Calculated properties

HSE predicts that scheelite-type VScO₄ (space group I4₁/a, No. 88) (-0.8% uniaxial strain along [110]) has a unit cell dimension c of 10.67 Å, a mass per unit volume of 4.247 g/cm3, an average nearest-neighbor distance of 1.794 Å, a shortest O–neighbor distance in the first coordination shell of 1.711 Å, a longest O bond length in the first coordination shell of 1.722 Å and an average lateral strain of 0.328 %. In experiments on unstrained VScO4 (I41/amd), the density is 3600 kg/m³.
r²SCAN gives rhombohedral AlYCO (space group R3̄m, No. 166) (-0.8% uniaxial strain along [11-20]) a unit cell dimension c of 31.03 Å, a mass per unit volume of 4.495 g/cm3, an average nearest-neighbor distance of 2.034 Å, a shortest O–neighbor distance in the first coordination shell of 1.817 Å, a longest O bond length in the first coordination shell of 1.817 Å and an average lateral strain of 0.177 %.